Sr₃Pd₄In₄ (Immm) by r2SCAN → reflectance at a wavelength of 450 nm 42 %, reflectance at a wavelength of 550 nm 53 %, reflectance at a wavelength of 633 nm 63 %, reflectance at a wavelength of 650 nm 65 %
ZrMoCr (Imma) by r2SCAN → Mo NQCC (absolute value) 3.27 MHz, highest nuclear quadrupole resonance frequency of molybdenum 0.924 MHz, principal component of the electric field gradient at the chromium site 1.93 ×10²¹ V/m², EFG asymmetry (Cr) 0.71, Cr NQCC (absolute value) 7.00 MHz, highest nuclear quadrupole resonance frequency of chromium 3.79 MHz
NbCo₉Al₂ (P4/mmm) by r2SCAN → Al NQCC (absolute value) 1.22 MHz, highest nuclear quadrupole resonance frequency of aluminum 0.366 MHz
C₁₈H₂₀Li₂O₁₂ (P-1) by r2SCAN+rVV10 → C11 38.6 GPa, C12 15.8 GPa, C13 15.4 GPa, C22 22.2 GPa, C23 12.6 GPa, C33 45.0 GPa